First-principles data

SrCaAg2AsP in No. 164, ε_biax = +1.5% in the (0001) plane | PBEsol | E(ε) − E(0) 5.351 meV per atom | mean biaxial stress (tension positive) 2.553 GPa
Pd9NiAg2 in No. 123, -3% biaxial strain parallel to (001), zero out-of-plane strain | EAM (force field) | E(ε) − E(0) 34.18 meV per atom | mean biaxial stress (tension positive) -13.32 GPa
PuRh2Si2 in I4/mmm, +2% biaxial strain in the (100) plane | MACE-MPA-0 (machine-learned potential) (remark: not the ground state) | E(ε) − E(0) 8.211 meV per atom | mean biaxial stress (tension positive) 3.803 GPa
Ta2V3W in R-3m, -1% biaxial strain in the (11-20) plane | PET-OMAD-S (machine-learned potential) | E(ε) − E(0) 2.400 meV per atom | mean biaxial stress (tension positive) -2.607 GPa